DFT results

* Si0.5Ge0.5(100)-(2×1), with one Cl on each dimer atom, etch step H(g) → H (on the site's neighbour Si), with the surface's Si-Si parted (the first reaction of H• near the Ge-Si back bond of (*Ge)(*Si)(*SiCl)GeCl), near the site: one Si that starts bonded to Si at 2.35, Si at 2.37, Si at 2.38 and Ge at 2.41 Å, 1.22 nm² cell: r2SCAN+rVV10 (remark: one random arrangement of the alloy; the saddle may be that of another motion; so low a frequency is only rough) lower bound on the wavenumber of the unstable (imaginary) mode at the TS 156 cm^-1